PBE run on niobium pentoxide (Pmmn, orthorhombic) finished: electron band mass = 0.63 m_e [experimental value: Nb2O5 (phase not stated): electron mass = 3 m_e (density-of-states)]
HSE06@PBE run on ordered Ge₀.₅Si₂.₅N₄ (R-3m, rhombohedral), +1.5% biaxial strain in the (0001) plane, other dimensions held finished: calculated bandgap energy = 3.49 eV